Calculations on the transition state of the gas-phase protolysis VOCl3 + HI → VOCl2I + HCl (singlet path) with ωB97X-D3(BJ) yield a r(H–Cl) for the bond being formed of 1.69 Å and a Mayer bond order of the developing hydrogen–chlorine bond of 0.30.
With r²SCAN, we obtain for tetragonal ZrO2:Zn,W (P42/nmc, 6.25% Zn and 6.25% W relative to all cations) (relaxed lattice parameters and positions (zero stress), one Zr28Zn2W2O64 SQS, no configurational averaging) (remark: the same calculation in r2SCAN+rVV10 missed its lab check; the tetragonal cell is distorted, and is tetragonal only on average) a mean static dielectric constant at fixed strain of 50.4, a lowest principal static κ at fixed strain of 20.0, a middle principal static relative permittivity at fixed strain of 62.7 and a largest principal static εr at constant strain of 68.6.
With r2SCAN+rVV10, we obtain for polar orthorhombic (Pca21) ZrO2 with Ce on 6.25% of the cation sites ((001) film, +3% biaxial strain, Zr30Ce2O64 SQS cell, homogeneous polarization switching with polar and spacer layers interchanged) (remark: this method missed its lab check; the path passes a structure below both polar states; real films switch at far lower fields) an intrinsic coercive field from the maximum slope of the switching path, forward of 27.7 MV/cm and an intrinsic coercive field for backward switching, from the steepest slope of the energy path of 26.7 MV/cm.
With PBEsol ΔSCF on r2SCAN geometries, we obtain for an added F atom (bonded to 1 Ti at 2.08 Å and 2 Zr at 2.14 to 2.64 Å; 2.0 Å into the monoclinic ZrO2(010) from the electrode's outer plane) at F on O's site (2.0 Å into the monoclinic ZrO2(010) from the electrode's outer plane) in a stack of monoclinic ZrO2(010) between TiN(001) electrodes with 5.5 more O per nm² (remark: atoms' shifts narrowly missed their lab check; one small model of the interface; the oxide's binding energies are probably too high) a F 1s core-electron binding energy (CEBE) from the Fermi level, with one-line calibration to experiment of 685.14 eV.
With r2SCAN + one-dimensional multiphonon theory with HSE06 coupling, we obtain for a barium–tantalum defect pair (Ba_{Hf}–Ta_{Hf}) in baddeleyite-type hafnium oxide (spin magnetic moments of 1 and 2 μB in charge states -2 and -3, respectively) (remark: the spin is unsure; the pair isn't bound at some charges; one charge would lose its carrier to a band; such values missed their lab check badly, and real capture can be far faster) an electron-capture cross section of the -2 charge state at 300 K, direct multiphonon process of 9.9e-24 cm².
Calculations on a germanium–vacancy defect pair (Ge_{Si}–V_{O}) in quartz (silica) (No. 154) (spin magnetic moments of 1 and 0 μB in charge states -1 and -2, respectively) with HSE06 + one-dimensional multiphonon theory (remark: the same atoms are lower as another defect; the repulsion is overstated; such values missed their lab check badly, and real capture can be far faster) yield an electron-capture cross section of the -1 charge state at 300 K, direct multiphonon process of 3.7e-23 cm², an electron-capture cross section of the -1 charge state at 450 K, direct multiphonon process of 5.3e-22 cm², a nonradiative electron capture coefficient at 300 K, direct multiphonon emission, for a center initially in charge state -1 of 6.1e-16 cm³/s and a thermal activation energy of σn near 300 K, electron capture at q = -1 of 0.19 eV.
Calculations on Cl diffusion along the coincidence interface of Cu(001) with TiN(001) (13:9 heterointerface supercell, azimuthal angle 33.7°, misfit strain of 1.5% and 1.5% accommodated in TiN) with r²SCAN (remark: this method missed its lab check; an idealized interface; may depend on the cell's width) yield an activation energy difference relative to bulk diffusion, along the easiest direction of -0.62 eV and a segregation-corrected activation energy difference, Qgb + E_seg − Q_bulk (easiest direction) of -2.56 eV.
Calculations on the recoil ejection of Ti from the surface of initially clean TiN(100) with 22.4 O atoms added per nm² (one trajectory with 14.77 eV imparted along the outward normal to Ti lying 2.15 Å below the uppermost atom and held to the surface by 5 Ti-O bonds, 0.71 nm² surface cell at 0 K) with r2SCAN molecular dynamics yield an instantaneous restoring force experienced by Ti at time 7.18 fs of 5.00 eV/Å, an instantaneous restoring force experienced by Ti at time 15.03 fs of 2.64 eV/Å, an instantaneous restoring force experienced by Ti at time 22 fs of 3.79 eV/Å, an instantaneous restoring force experienced by Ti at time 31.2 fs of 4.34 eV/Å, an instantaneous restoring force experienced by Ti at time 41.99 fs of 4.45 eV/Å and an instantaneous restoring force experienced by Ti at time 53.05 fs of 2.64 eV/Å.
With r²SCAN, we obtain for a Ga atom (bonded to 4 O; 3.60 Å from the defect) at interstitial H (charge +1; as a hydroxyl; nearest metals Ga at 2.4 Å, Ga at 2.5 Å, Ga at 2.5 Å, Ga at 2.6 Å and Ga at 3.0 Å) in a-Ga2O3 (remark: not checked against measurements; a learned potential made the glass; without the cell's charged background, about 0.2 eV higher per unit of positive charge; with the core hole its sign may differ) an initial-state ΔBE(Ga 1s) vs. the Ga mean in the defect-free film of -0.36 eV and a defect-induced initial-state shift in the Ga 1s binding energy of the same atom of -0.04 eV.
With r2SCAN+rVV10, we obtain for a cluster of 6 manganese atoms on adsorbate-free CoSi2(111) whose surface is a Si-Co-Si trilayer (most stable configuration found, no reaction with the surface) (remark: this method missed its lab check; a larger cell may hold a lower, longer shape; the flat form isn't level) a binding energy per atom relative to isolated adatoms (positive = bound) of -0.83 eV, a detachment energy of one atom to an isolated adatom of -0.75 eV, an average binding energy per atom of the supported cluster, free-atom reference (positive = bound) of 3.72 eV and an E_frag (4 + 2 atoms, fragments adsorbed) of -0.97 eV.
Calculations on substitutional osmium on the nitrogen site (Os_{N}) in trigonal diniobium nitride (Nb2N) (No. 162) (most favorable crystallographically distinct site) with r²SCAN yield an Os Bader charge of -1.82 e, a local magnetic moment on Os of 0 μB, a relaxation volume of 16.6 Å³ and a d_min(Os-Nb) of 2.33 Å.
With PBEsol ΔSCF on r2SCAN+rVV10 geometries, we obtain for a Ti atom (in HI2OTi; bonded to O and 2 I, and to 2 O of the surface) of the adsorbed product of the step O-TiI3* + H2O → O-TiI2(OH)* + HI (earlier: TiI4 binds at O-H and loses I as HI) on hydroxylated anatase TiO2(001) surface (4.7 terminal OH/nm²) (surface coverage 0.78 nm⁻²) (remark: its lab check passed, but had no case like this; the real surface's full reconstruction is left out; the product may have lower forms; less sure for a transition metal in a compound) a Ti 2p3/2 BE shift from the substrate signal of -0.74 eV.
With r2SCAN on HSE06 geometries, we obtain for a boron–boron defect pair (B_{Mg}–B_{Mg}) in B1 magnesium oxide (charge +1, spin 1/2, about C2 symmetry, nucleus: Mg with 6 O at 2.00 to 2.15 Å and 1 B at 2.43 Å, 2.43 Å from the atom with the most spin, mean of 2 alike) (remark: this charge is never the stable one) a CQ(²⁵Mg) of -5.59 MHz and a ∫(ρ↑ − ρ↓) dV over the atom's Voronoi cell of 0.002 electrons.
Calculations on substitutional molybdenum on the silicon site (Mo_{Si}) in β-silicon carbide (3C polytype, charge +1, spin 1/2, about D2d symmetry, nucleus: Si with 4 C at 1.88 to 1.89 Å, 4.36 Å from the atom with the most spin, mean of 4 alike) with DD-PBE0 on HSE06 geometries yield a ∫(ρ↑ − ρ↓) dV over the atom's Voronoi cell of 0.000 electrons.
Calculations on the gas-phase ligand exchange Ti(CH3)2CpCl + Al(CH3)3 → Ti(CH3)3Cp + Al(CH3)2Cl with ωB97X-D3(BJ) yield a S(products) − S(reactants) at 298 K and 1 bar of 19.0 J/(mol K) and a change in zero-point energy on reaction of -3.4 kJ mol⁻¹.
Calculations on the reaction Al-O + CH3OH → Al-OCH3 + H-O of one molecule with one Al-O bond in LaAlO3 (amorphous) (averaged over 3 representative bonds) with r2SCAN+rVV10 (remark: this method missed its lab check on reaction energies; a learned potential made the glass; the search is unsure in glasses with a metal; many such bonds gave no path; at some sites the attacked bond doesn't fully break) yield a net reaction energy E_rxn (reference: molecule in vacuum and empty glass matrix, negative values favorable) of 2.03 eV.